First-principles data

At the r2SCAN level, Au₂NiGa [P4/mmm] shows an incompressibility of 159 GPa.
According to N12, IrCd₂ [Fm3̄m] (fixed IrIn₂ cell) has a computed band gap Eg of 0.00 eV.